Calculated properties

HSE06 on r²SCAN geometries predicts that substitutional Rh on the Si site at the 90° Shockley partial dislocation in Si (Fd-3m) (Burgers vector 1/6⟨112⟩, line along ⟨110⟩, glide plane (111), core structure: glide set, with the double-period reconstruction, one defect per 15.4 Å of line) (remark: the same calculation in r2SCAN missed its lab check) has a defect–dislocation binding energy at EF = EV + 0.09 eV, positive for attraction of 0.23 eV and a defect–dislocation binding energy at EF = EV + 0.97 eV, positive for attraction of 1.31 eV.